First-principles data

Task: estimate the BEEF-vdW result for Cd4Se3Te (Cm).
Answer: ΔEf -0.56 eV per atom

Q: What does HISS give for ZrCuGa2 (P4/mmm) (at a pressure of 1.5 GPa)?
A: The lowest q = 0 optical phonon frequency ν_opt (minus sign if imaginary) is 96.78 cm⁻¹.

Task: estimate the r2SCAN meta-GGA result for CdAlInSeTe3 (P1).
Answer: ε(0) 10.4

Q: What does rMS-RPBEl give for V2Pd2C (R-3m)?
A: The ΔEf is -0.41 eV per atom.

Q: What does r2SCAN+SOC give for Rb2BiSbO4 (C2) (ε_[100] = -1.5%, uniaxial)?
A: The volume is 21.1 Å3/atom.

Q: What does vdW-DF give for InYSn2 (P4/mmm)?
A: The D(E) averaged from about 0.2 eV below to about 0.2 eV above EF is 0.475 states/eV per atom.

Q: What does PET-OMat-S (machine-learned potential) give for NbNiGe (P-62m)?
A: The lowest q = 0 optical phonon frequency ν_opt (minus sign if imaginary) is 68.43 cm⁻¹.

Task: estimate the vdW-DF result for RbCdP (P63/mmc) (in the unit cell of KCdP).
Answer: calculated direct band gap 0.269 eV